Computed values

crystal, system, functional, remark, infrared intensity per cell for polarization perpendicular to the surface [km/mol]
amorphous SiO₂ surface with 4.1 OH groups per nm², "band of the O-H stretch of OH bonded to Si (one mode per cell) at the reacting site before the step O-H* + O-Hf(OH)3* → (O)2Hf(OH)2* + H2O (earlier: HfCl4 binds at O-H and loses Cl as HCl, then H2O replaces the grafted group's Cl with OH, releasing HCl (three times)), cell area 1.5 nm²", r2SCAN+rVV10, "not checked against measurements; one small patch, and a learned potential made the glass", 19